DFT results

Within DFT (r2SCAN), CaAg$_{4}$Ga (F$\bar{4}$3m) is found to have a λ$_{dip}$ (reflectance) of 400 nm and a dip reflectivity R$_{dip}$ of 47 %.
MnPdAs (P$\bar{6}$2m) was studied in DFT (r2SCAN), where its λ$_{dip}$ (reflectance) equals 480 nm and its dip reflectivity R$_{dip}$ equals 41 %.
Y$_{4}$Bi$_{2}$N (I4/mmm) was studied in r²SCAN+rVV10, where its λ$_{dip}$ (reflectance) equals 600 nm and its dip reflectivity R$_{dip}$ equals 24 %.
Within DFT (r2SCAN), LaCuGeF (P4/nmm) is found to have a λ$_{dip}$ (reflectance) of 400 nm and a dip reflectivity R$_{dip}$ of 36 %.
Within DFT (r2SCAN), Sr$_{2}$Ir$_{2}$Si$_{2}$B (C2/m) is found to have a λ$_{dip}$ (reflectance) of 480 nm and a dip reflectivity R$_{dip}$ of 35 %.
Within DFT (r2SCAN), SrMgAgGe$_{2}$ (I$\bar{4}$m2) is found to have a λ$_{dip}$ (reflectance) of 410 nm and a dip reflectivity R$_{dip}$ of 39 %.
Sr$_{3}$Ga$_{4}$Al$_{2}$ (P$\bar{6}$m2) was studied in DFT (r2SCAN), where its λ$_{dip}$ (reflectance) equals 510 nm and its dip reflectivity R$_{dip}$ equals 30 %.
ScHfFe$_{4}$ (F$\bar{4}$3m) was studied in DFT (r2SCAN), where its λ$_{dip}$ (reflectance) equals 740 nm and its dip reflectivity R$_{dip}$ equals 56 %.